With r²SCAN on HSE06 geometries, we obtain for a cadmium–silicon defect pair (Cd_Ga–Si_Ga) in GaN (charge +1, spin 1/2, about C1 symmetry, nucleus: Ga with 4 N at 1.93 to 1.95 Å, 1.95 Å from the atom with the most spin, the higher in isotropic coupling's size of 2 such) a nuclear quadrupole coupling constant (NQCC) of gallium-69 of 10.8 MHz and a Voronoi atomic spin population ρ of -0.005 electrons.
With ωB97M-V/SMD//B3LYP-D4, we obtain for TS2 (Hf(OH)₃-OHf(OH)₃ + HF, Hf–O cleavage, HfO₂ cluster model, aq.) (2 further explicit waters, etchant at 1 mol/L, a path on which the metal first binds the new group; at this point: Hf-O breaks) a Hf-O Wiberg bond order (bond to the leaving group) of 0.04, an intrinsic atomic orbital partial charge on the central hafnium atom of 1.84 e and a partial charge on the leaving oxygen from intrinsic atomic orbital analysis of -0.88 e.